Compound  Space group  System  Method  Result
AgLaSrTe3  Cmcm  (010)-oriented surface, outermost layer Sr, subsurface 2 Te  r2SCAN+rVV10  outward displacement of the outermost Sr atoms relative to the slab centre -0.75 Å
In2O(PO4)  P-1  (10-2) surface, ending in O over O and O, from the bulk band edges  r²SCAN  ionization potential (IP) 6.69 eV
C9H10AgNO2  P2_1  (012)-oriented surface, outermost layer H (out of CNH3), subsurface CH2 (out of Ag2C3H2), half a layer of C, 2 C, CH3 (out of CH4), CH, 2 H (out of CH2), O, 2 H, CNH2 (out of CNH3) and CH, from the bulk band edges  r2SCAN+rVV10  EA 1.68 eV
InGaZnO4  P2/m  Al on Ga's site next to F on O's site, an ordered alloy  HSE06  binding energy Eb (isolated defects minus complex) for EF at the VBM 0.08 eV; binding energy Eb (isolated defects minus complex) for EF at midgap 0.08 eV; binding energy Eb (isolated defects minus complex) for EF at the CBM 0.08 eV; binding energy Eb (isolated defects minus complex) for neutral pair from neutral constituents 0.08 eV